Calculated properties

Formula	Functional	Modulus of rigidity [GPa]	Modulus of elasticity [GPa]
CsCl-type TbAl	r2SCAN	38	95